DFT results

| formula | space group | method | remark | energy relative to the Pmma structure [meV/atom] |
|---|---|---|---|---|
| NbPt | Pm-3m | DFT (LDA) | doubtful: it includes the strain energy of another functional's geometry | 405.1 |
| FeMn | R-3m, rhombohedral | DFT (LDA) | not the ground state; doubtful: it includes the strain energy of another functional's geometry | 97.91 |
| CrRh | Pm-3m, cubic | RPA@PBEsol | doubtful: it includes the strain energy of another functional's geometry | 140.3 |
| MoAg | R-3m | RPA@r2SCAN | - | -3.22 |
| MoCu | R-3m, rhombohedral | PET-OMAD-S (machine-learned potential) | - | 98.05 |